According to transition-state theory on optB88-vdW//r2SCAN+rVV10, tetrakis(dimethylamido)hafnium adsorbed on a full inhibitor layer of 1,2,4-triazole (bound by triazole + NH2* → C2H2N3* + NH3; 3.4 per nm²) on non-crystalline Si3N4 with 4.3 surface NH2 and 4.3 surface NH per square nanometer (surface cell area 1.16 nm²) (remark: not checked against measurements; one patch of a glass that a learned potential made; the slab has a lower form; with estimated vibrations) has a Arrhenius activation energy of molecular desorption (250 °C) of 1.29 eV, a log10 of the rate constant of molecular desorption in s⁻¹ (150 °C) of 8.2 and a log10 of the rate constant of molecular desorption in s⁻¹ (250 °C) of 11.2.